We ran DFT (r2SCAN) on the (11$\bar{2}$0) surface plane of La$_{2}$SbSe (space group R$\bar{3}$m) (slab thickness = 6.6 Å) and found that its average nearest-neighbor distance ⟨d$_{NN}$⟩ is 3.071 Å, its distance between the top and bottom atomic planes of the slab is 4.899 Å and its minimum nearest-neighbour distance is 2.982 Å.

When a germanium-on-arsenic substitution in ordered GaP$_{0.75}$As$_{0.25}$ (space group P222$_{1}$) (1/4 substitution) is calculated with MACE-MPA-0 (machine-learned potential), the substitution energy E$_{sub}$ is 0.92 eV.

When a neutral vacant arsenic site in ordered HfAs$_{0.5}$P$_{0.5}$ (space group R3m) (52-atom supercell, referenced to the pure elements) is calculated with DFT (PBEsol), the E$_{f}$ is 3.82 eV.

We ran DFT (PBEsol) on the (100) surface plane of BaFS (space group C2/m) (slab thickness = 5.9 Å) and found that its E$_{vac}$ − E$_{CBM}$ is 1.43 eV.